{"compound": "Mn2FeO4", "space_group": "C2/c, No. 15", "method": "r²SCAN+U", "shear modulus [GPa]": 56.6, "Young's modulus [GPa]": 152, "Poisson ratio": 0.34, "density [g/cm³]": 4.87, "hydrostatic bulk modulus [GPa]": 163, "universal anisotropy index": 0.77}
{"compound": "Y12MgFe6", "space_group": "Im-3", "method": "r²SCAN", "shear modulus [GPa]": 24.5, "universal anisotropy index": 0.29}
{"compound": "Ca2Ni4IrSb3", "space_group": "P-4m2, No. 115", "method": "r²SCAN", "shear modulus [GPa]": 24.4, "Young's modulus [GPa]": 67.9, "Poisson ratio": 0.39, "universal anisotropy index": 0.95}
{"compound": "Rh2FeIn", "space_group": "P4/mmm", "method": "r²SCAN", "shear modulus [GPa]": 59.9, "Young's modulus [GPa]": 162, "universal anisotropy index": 3.1}
{"compound": "Sr2CuZn4Ge3", "space_group": "P-4m2, No. 115", "method": "r²SCAN", "shear modulus [GPa]": 29.3, "universal anisotropy index": 0.53}